Simulation summary

We ran r²SCAN molecular dynamics on a knocked-on oxygen atom in ZnGaInO$_{4}$ (layered, ordered Ga/Zn sites, lattice constants b < a < c, 1 Ga + 3 In neighbours, 182 atoms, T = 0 K, PKA direction [-0.93 1 -0.13], 51° from the nearest bond direction, impact parameter 0.7 Å on the O atom 3.3 Å along the path) and found that its greatest distance of the primary recoil atom from its original site for an initial kinetic energy of 11.9 eV is 2.39 Å, its greatest distance of the primary recoil atom from its original site for an initial kinetic energy of 14.3 eV is 2.62 Å, its greatest distance of the primary recoil atom from its original site for an initial kinetic energy of 17.2 eV is 4.14 Å and its greatest distance of the primary recoil atom from its original site for an initial kinetic energy of 18.8 eV is 4.26 Å.